Q: What does r²SCAN+rVV10 give for a shorted capacitor of polar (Pca21) ZrO2 (001) between W(110) electrodes (8 cation planes thick, bcc W strained to fit the film, abrupt single-domain model, polarization counted from cubic fluorite, with 1 O removed for each outermost cation at its top interface, polarized away from the top interface, at the interface that the polarization points away from) (remark: not checked against measurements)?
A: The interfacial Zr–W contact density (Zr in the film, W in the electrode) is 28.8 per nm², the minimum Zr(film)–W(electrode) interatomic distance d$_{min}$ is 2.76 Å and the average Zr–W contact length (Zr in the film, W in the electrode) is 3.33 Å.